Computed values

Within r2SCAN+rVV10, Im-3m Mo(110) on Cmcm Sr2Ta2O7(010) is found to have a minimum atom–atom distance between film and substrate of 2.20 Å and an interfacial dipole shift of 1.39 eV.
Ta$_4$OsC$_3$ [P6$_3$/mmc] was studied in r²SCAN, where its shear modulus equals 154 GPa and its modulus of elasticity in tension equals 397 GPa.
Within r2SCAN+rVV10 with HSE06 band edges, Ima2 Ca2Al2O5(010) on P42/mnm TiO2(101) is found to have a valence band lineup (film measured from the substrate) of -0.473 eV and a conduction band lineup (film measured from the substrate) of 1.44 eV.
Within r2SCAN+rVV10, Zr$_2$N$_2$S (0001) with a Ti$_2$AlC (0001) overlayer is found to have a minimum atom–atom distance between film and substrate of 1.95 Å and an interfacial dipole shift of 0.659 eV.
Within r2SCAN+rVV10 with HSE06 band edges, the ScF$_3$ (110)/Ba$_3$V$_2$O$_8$ (01-12) heterointerface is found to have a valence band lineup (film measured from the substrate) of -3.80 eV and a conduction band lineup (film measured from the substrate) of -0.346 eV.
rhombohedral Al$_2$O$_3$ (0001) with a TeO$_3$ (0001) overlayer, coincidence cell 2 was studied in r2SCAN+rVV10, where its work of interfacial separation equals 3.32 J/m², its minimum atom–atom distance between film and substrate equals 1.78 Å and its interfacial dipole shift equals 0.320 eV.
amorphous TaTbO4 on 4H-SiC was studied in dielectric-dependent PBE0 (remark: a learned potential made the glass; 4f levels left out), where its calculated band-gap energy of the gate insulator equals 5.91 eV.
SrAs (10-10) with a ZrN (100) overlayer was studied in r2SCAN+rVV10, where its minimum atom–atom distance between film and substrate equals 2.73 Å and its interfacial dipole shift equals -0.487 eV.
Within r2SCAN+rVV10, Ta (110) on K-ended cubic perovskite-type KMgF$_3$ (001) (remark: this method failed a lab check: a work of adhesion's change between two substrates) is found to have a work of separation (WoS) of 0.290 J/m², a work of adhesion (limited to the metal's work of cohesion) of 0.288 J/m² and a wetting angle θ of 154 deg.
Within r2SCAN+rVV10 with HSE06 band edges, TaN (11-20) [P-6m2] on TlAgTe (001) (remark: this method failed a lab check: a barrier's change between two metals on one substrate) is found to have an n-type Schottky barrier of 0.475 eV and a p-type Schottky barrier of 0.404 eV.
the TiGe$_2$/InGaP$_2$ (001) contact was studied in r2SCAN with HSE06 band edges (remark: this method failed a lab check: a barrier's change between two contacts on one III–V crystal; this method failed a lab check: a barrier's change between two nitrides or other such compounds on Si or Ge), where its n-type Schottky barrier equals 0.728 eV and its p-type Schottky barrier equals 1.01 eV.
Sr$_2$NI (10-11) with a NaCl (100) overlayer was studied in r2SCAN+rVV10, where its work of interfacial separation equals 0.196 J/m², its minimum atom–atom distance between film and substrate equals 2.98 Å and its interfacial dipole shift equals -1.00 eV.
a NbS$_2$ contact to 1L SnSe$_2$ was studied in r2SCAN+rVV10, where its work of adhesion W$_{adh}$ for rigid separation equals 0.258 J/m², its height of the monolayer above the substrate surface equals 3.31 Å, its contact work function equals 6.29 eV and its E$_{vac}$(with sheet) − E$_{vac}$(without sheet) equals -0.251 eV.
Within r2SCAN+rVV10, Sn (100) on rock salt-type ZrN (001) is found to have a work of separation (WoS) of 1.60 J/m², a work of adhesion (limited to the metal's work of cohesion) of 1.19 J/m², a wetting angle θ of 0 deg and an interfacial spacing d of 2.75 Å.
the BaTe (100)/RbTmO$_2$ (10-14) heterointerface, coincidence cell 2 was studied in r2SCAN+rVV10 with HSE06 band edges (remark: 4f levels left out), where its valence band lineup (film measured from the substrate) equals 1.22 eV and its conduction band lineup (film measured from the substrate) equals -1.85 eV.
Within PBEsol, Y$_3$CoNi$_2$Al$_3$ [P-62m] is found to have a net magnetic moment μ of 0.00 Bohr magnetons per atom.
Within r2SCAN with HSE06 band edges, the Er$_3$Si$_5$/GaSb (100) contact (remark: this method failed a lab check: a barrier's change between two contacts on one III–V crystal; this method failed a lab check: a barrier's change between two nitrides or other such compounds on Si or Ge; 4f levels left out) is found to have an n-type Schottky barrier of 0.287 eV and a p-type Schottky barrier of 0.250 eV.
Tl$_7$CaCd$_{12}$Te$_8$F$_{17}$ [Imm2] was studied in HSE06, where its calculated direct band gap equals 1.55 eV and its calculated E$_g$ (with SOC) equals 1.20 eV.
Within r2SCAN+rVV10 with HSE06 band edges, F-43m BeTe(110) on Ibam SiS2(110), fit 2 is found to have a valence band lineup (film measured from the substrate) of 1.61 eV and a conduction band lineup (film measured from the substrate) of 0.119 eV.
Na(110) on La2SiO5(−101) (X1 oxyorthosilicate structure) was studied in r2SCAN+rVV10, where its interfacial spacing d equals 2.03 Å.
the CaF$_2$ (110)/ZnF$_2$ (110) heterointerface was studied in r2SCAN+rVV10 with HSE06 band edges, where its valence band lineup (film measured from the substrate) equals -0.517 eV and its conduction band lineup (film measured from the substrate) equals 2.82 eV.
Within r2SCAN+rVV10 with HSE06 band edges, a HfTe$_2$ contact to 1L MoSSe (Se side down) (remark: this method failed a lab check: a barrier's change between two contacts, against spectra) is found to have an n-type Schottky barrier of 1.21 eV and a p-type Schottky barrier of 0.740 eV.
Within r²SCAN, the ScSi/InP (110) contact is found to have a γ$_{int}$ of -0.0790 J/m².
the YOF (0001)/trigonal Pr$_2$O$_3$ (0001) heterointerface was studied in r2SCAN+rVV10 with HSE06 band edges (remark: 4f levels left out), where its valence band lineup (film measured from the substrate) equals 0.356 eV and its conduction band lineup (film measured from the substrate) equals 1.82 eV.
MoO$_3$ (100) with a NbIr$_3$ (110) overlayer was studied in r2SCAN+rVV10 (remark: this method failed a lab check: work of separation), where its work of interfacial separation equals 1.97 J/m².
the 2D heterostructure Bi$_2$Te$_3$/GeH was studied in r2SCAN+rVV10, where its interfacial binding energy (E$_b$) equals 8.46 meV Å⁻², its vdW gap width equals 2.87 Å and its dipole-induced potential step at the interface equals 0.00728 eV.
Within r²SCAN, the (10-11) surface of ThTa$_3$Ni$_2$ [P6/mmm] (treated as non-magnetic) (remark: perhaps lowered by a distortion) is found to have an E$_{surf}$ of 2.10 J/m².
MnSe (100) with a LiBr (100) overlayer was studied in r2SCAN+rVV10, where its work of interfacial separation equals 0.647 J/m², its minimum atom–atom distance between film and substrate equals 2.70 Å and its interfacial dipole shift equals -0.483 eV.
the CdF$_2$ (111)/RbHoS$_2$ (11-20) heterointerface was studied in r2SCAN+rVV10 with HSE06 band edges (remark: 4f levels left out), where its valence band lineup (film measured from the substrate) equals -4.03 eV and its conduction band lineup (film measured from the substrate) equals -1.96 eV.
Within r2SCAN+rVV10, ZnSb$_2$O$_6$ (100) with a Co$_2$Si (001) overlayer is found to have a minimum atom–atom distance between film and substrate of 1.67 Å and an interfacial dipole shift of -1.23 eV.
PtTa/HfSiO$_4$ was studied in r²SCAN (remark: a learned potential made the glass), where its workfunction of the detached gate metal equals 4.25 eV and its work of adhesion W$_{ad}$ for rigid separation equals 1.56 J/m².
Within r2SCAN+rVV10, HfB [Cmcm] (partner: GaN(10-10)) is found to have an interfacial adhesion work with GaN(10−10) computed using r2SCAN+rVV10 of 2.66 J/m², an adhesion-to-cohesion ratio for contact with GaN(10−10) at the r²SCAN-rVV10 level of 0.61 and an interfacial energy with GaN(10−10) (r2SCAN+rVV10) of 1.60 J/m².